Calculated properties

Task: estimate the DFT (PBE) result for the Pb2SSe(11-20) surface [R-3m, rhombohedral] (8.6 Å thick film).
Answer: γ_surf 0.26 J m-2

Task: estimate the DFT (PBEsol) result for the trigonal tellurium(0001) surface [P3121, trigonal] (6.0 Å thick film).
Answer: calculated band gap 0.53 eV
Experimentally, bulk Te (P3121) has a band gap of 0.34 eV (300 K).

Task: estimate the MACE-MPA-0+D3(BJ) (machine-learned potential) result for 2H-tin(IV) sulfide [P-3m1, trigonal].
Answer: cell volume per atom 22.2 Å³ per atom

Q: What does PBE+D3(BJ) give for NbSnS4 [P2/m, monoclinic]?
A: The density of states N(E) averaged over approximately E_F ± 0.4 eV is 0.353 states/eV per atom.

Task: estimate the DFT (PBEsol) result for the CoAg(11-20) surface [R-3m, rhombohedral] (9.5 Å thick film) (remark: doubtful: it includes the strain energy of another functional's geometry).
Answer: γ_surf 1.31 J m-2

Q: What does DFT (PBE) give for a substitutional antimony impurity at the mercury site (SbHg) in HgZn3S4 [P-4m2, tetragonal] (+1.2% biaxial strain in the (001) plane (indexed on the ordered cell), 1 in 4) (remark: doubtful: the moment doesn't fit the electron count, so bands are partly filled on this k-mesh)?
A: The net spin magnetic moment per cell is 0.761 μ_B and the largest local magnetic moment (spin contribution) is 0.162 μ_B.

Q: What does DFT (LDA) give for a (1 0 0) slab of bismuth oxytelluride (Bi2O2Te) [I4/mmm, tetragonal] (3.9 Å thick film)?
A: The electron affinity is 4.06 eV.

Task: estimate the HSE06@PBE result for an ultrathin sheet of diarsenic trisulfide (As2S3).
Answer: IP 6.29 eV

Task: estimate the MS2 result for an ultrathin sheet of antimony tritelluride (Sb2Te3) [Pnma, orthorhombic] (2-layer slab).
Answer: electron affinity 4.13 eV

Q: What does PET-MAD-S 1.6 (machine-learned potential) give for InSn [Pm-3m, cubic]?
A: The cell volume per atom is 26.4 Å³ per atom.

Q: What does DFT (PBE) give for the Cd2SSe(11-20) surface [R-3m, rhombohedral] (8.0 Å thick film)?
A: The IP is 5.18 eV.

Q: What does DFT (PBEsol) give for a (0 0 1) slab of rhenium ditelluride (ReTe2) [Pa-3, cubic] (9.8 Å thick film)?
A: The density of states N(E) averaged over approximately E_F ± 0.2 eV is 0.584 states/eV per atom.

Task: estimate the DFT (PBEsol) result for the (010) surface of SrSO3 [P21/m] (7.9 Å film).
Answer: γ_surf 0.59 J m-2

Task: estimate the rev-vdW-DF2 result for an ultrathin sheet of ScGeSbTe4 [R3m, rhombohedral] (layer count 1).
Answer: average distance from each atom to its closest neighbor 2.929 Å, out-of-plane distance between the outermost atoms 10.65 Å and unit-cell parameter a 4.184 Å

Q: What does MACE-MPA-0+D3(BJ) (machine-learned potential) give for a sheet of WMoTe4 [Cm] (1 layer)?
A: The energy of cleavage is 0.55 J m-2.

Task: estimate the PBE+D3(BJ) result for a neutral gallium-on-tellurium antisite (GaTe) in Ga4TeSeS2 [P3m1, trigonal] (pure-element reservoirs, 32-atom supercell).
Answer: E_f 1.65 eV